Task: estimate the PET-OMat-S (machine-learned potential) result for the titanium niobium silicide Ti2NbSi2 [#127] (uniaxial strain ε = +3% along [110]) (remark: without LO-TO splitting).
Answer: highest-frequency Γ mode without LO–TO splitting 452 cm⁻¹

Task: estimate the DFT-r2SCAN result for BaMgPd2 intermetallic [#166] (remark: without LO-TO splitting).
Answer: highest-frequency Γ mode without LO–TO splitting 270 cm⁻¹

Task: estimate the MACE-MPA-0 (machine-learned potential) result for Rb4NbO4 [C2/m] (remark: without LO-TO splitting).
Answer: highest-frequency Γ mode without LO–TO splitting 650 cm⁻¹

Q: What does PET-OMAD-S (machine-learned potential) give for W4RhAl5 [P4/m] (remark: without LO-TO splitting)?
A: The highest-frequency Γ mode without LO–TO splitting is 389 cm⁻¹.

Q: What does DFT-PBEsol give for GaAsS4 [#82] (external pressure of 4.5 GPa) (remark: without LO-TO splitting)?
A: The highest-frequency Γ mode without LO–TO splitting is 406 cm⁻¹.

Task: estimate the DFT-HSE06 result for AlBNP [#25] (ε_biax = -3% in the (010) plane) (remark: without LO-TO splitting).
Answer: highest-frequency Γ mode without LO–TO splitting 882 cm⁻¹

Q: What does DFT-PBEsol give for B5N2P2Sb [#160] (remark: without LO-TO splitting)?
A: The highest-frequency Γ mode without LO–TO splitting is 1019 cm⁻¹.

Task: estimate the DFT-r2SCAN result for Ca4GeTe5 [#79] (remark: without LO-TO splitting).
Answer: highest-frequency Γ mode without LO–TO splitting 184 cm⁻¹